DFT results

crystal, symmetry, functional, bulk elastic modulus [GPa]
cubic Pb2AlNbO6, Fm-3m, PET-OMat-S (machine-learned potential), 167
tetragonal ordered In0.5Al0.5BAs2, I-42m, r2SCAN, 90
hexagonal ordered Si0.5Ge0.5, P6_3mc, r2SCAN, 84
orthorhombic ordered Ti2PtSi1.5Ge0.5, Amm2, MACE-MPA-0 (machine-learned potential), 154